Computed values

purple plague (AuAl2) (Fm-3m), Sn substituting for Au, 1 in 16 by HSE06 (remark: doubtful) -> substitution energy 1.48 eV